Computed values

DFT (PBEsol) run on Sn3PtS6Te2 in Cm, Ga incorporated on the Sn sublattice (next to 4 S and 2 Te), 1 in 12 finished: substitution energy E_sub = 0.0 eV
DFT (PBEsol) run on YbCeSe3 in Cmcm, (100) surface, 4.0 Å film finished: avg. NN distance rNN = 2.787 angstrom, film thickness t from the outermost nuclear positions = 3.157 angstrom, minimum atomic pair distance r_min = 2.748 angstrom
HSE06 hybrid DFT run on Hf3O (hafnium oxide) in P6_322, (11-20) facet, 13.8 Å film (remark: doubtful: it includes the strain energy of another functional's geometry) finished: surface energy σ = 2.6 J m-2
mBEEF run on ZrPtSi (zirconium platinum silicide) in P6_3mc finished: density of states within about 0.4 eV of the Fermi energy = 0.247 states/eV per atom
HSE06 hybrid DFT run on aluminium monoxycarbide in P-4m2, Ge incorporated on the C sublattice, 1 in 8 finished: calculated largest eigenvalue gap in the neighborhood of the Fermi level = 0.998 eV, calculated HOMO-LUMO energy gap ΔEHL = 0.998 eV
DFT (PBEsol) run on Cs5AuO2Se in P4/mmm, neutral Se vacancy, 36-atom cell, from the pure elements finished: energy of formation = 3.6 eV
r2SCAN+SOC run on Ga2Al2NP3 in Cm finished: ΔEf = -0.6 eV per atom
MACE-MPA-0 (machine-learned potential) run on Cd2BiSbAs2O10 in P1 finished: ΔEf = -1.5 eV per atom
optB88-vdW run on BaMg2AgGa in I4mm, (100) surface, 4.7 Å film (remark: doubtful) finished: density of states within about 0.2 eV of the Fermi energy = 0.762 states/eV per atom
r2SCAN meta-GGA run on Fe2Pd3Ni in C2/m, (100) surface, 3.9 Å film finished: electron work function = 4.2 eV
optB88-vdW run on ordered Zr0.5Ti0.5Te2 in P2/m finished: density of states within about 0.4 eV of the Fermi energy = 0.460 states/eV per atom
SevenNet-l3i5 (machine-learned potential) run on Pd4Ni in I4/m finished: modulus of rigidity (Hill average) = 50.23 GPa, Hill-averaged Young's modulus = 137.8 GPa, C11 = 228.4 GPa, C12 = 142.5 GPa, C13 = 167.6 GPa, C33 = 203.7 GPa
DFT (PBEsol) run on minium (lead tetroxide) finished: calculated largest eigenvalue gap in the neighborhood of the Fermi level = 1.178 eV, calculated HOMO-LUMO energy gap ΔEHL = 1.178 eV [experiment: band gap = 2.25 eV (red lead)]
DFT (PBEsol) run on Ca2Ga7Ge (calcium gallium germanide) in P-4m2, neutral Ca vacancy, 30-atom cell finished: average outward breathing displacement of the defect's nearest neighbours = -0.024 angstrom, maximum change in position of a host atom = 0.048 angstrom
HSE12s run on Fr2Zn2Te3 (francium zinc telluride) in C2/m, (010) facet, 4.5 Å film (remark: doubtful: the cells may differ in a second way, such as a distortion that only some of them made, so their differences needn't come from the stated change) finished: calculated electronic band gap = 2.7 eV
HSE06 hybrid DFT run on wurtzstannite copper cadmium germanium sulfide, Br incorporated on the S sublattice (site 2 of 3), 1 in 16 finished: substitution energy E_sub = 1.2 eV
r2SCAN meta-GGA run on Cs5H4Br in C2/m, neutral H vacancy (site 2 of 2), 30-atom cell, from the pure elements finished: energy of formation = 0.8 eV
mBEEF run on K3Mn2O8 (potassium manganese oxide) in R-3m, neutral O vacancy (5-fold site), 26-atom cell, from the pure elements (remark: doubtful: it includes the strain energy of another functional's geometry) finished: energy of formation = 1.1 eV
r2SCAN meta-GGA run on Hf2Zr2CN3 in R-3m, neutral Hf vacancy, 32-atom cell, from the pure elements (remark: doubtful) finished: energy of formation = 2.3 eV
DFT (PBEsol) run on NaCuCd4In2S8 in Amm2 finished: mean nearest-neighbour (NN) distance of copper for a coordination number of 4 = 2.335 angstrom
MS0 run on ordered Nb2BSn0.5Ge0.5 in P-6m2, neutral O interstitial, 32-atom cell finished: density of states within about 0.4 eV of the Fermi energy = 0.424 states/eV per atom
MACE-MPA-0 (machine-learned potential) run on Sn5Te6 in C2/m finished: atomic volume = 33 Å^3/atom
WC run on vanadium(IV) oxide(110) slab in Cmcm, 4.7 Å film finished: net magnetic moment μ = 0.3 μB per atom
SCAN run on BaOsTeO6 in P312 finished: highest spin magnetic moment among all atomic sites = 1.491 μB